Computed values

r²SCAN+rVV10 run on amorphous SiO2 slab bearing 4.1 OH per square nanometer of surface, band of the bend of OH bonded to Si (mixed with the motion of the slab's own bonds; the 3rd highest in wavenumber of 3 such; one mode per cell) at the reacting site before the step O-H* + SiMe2(NMe2)2 → O-SiMe(NMe2)2* + CH4, slab model with a cell area of 1.5 nm² (remark: one small patch, and a learned potential made the glass; less sure, as it couples to atoms that were held) finished: assigned motion's contribution to the vibrational band = 69 %